| Formula | Space group | Case | Method | ΔE_f [eV/atom] |
|---|---|---|---|---|
| tetragonal TiTaSe | P4/nmm, no. 129 | no spin | r2SCAN+rVV10 | -0.54 |
| rhombohedral In3Te2Se2 | R-3m, no. 166 | - | r2SCAN+rVV10 | -0.50 |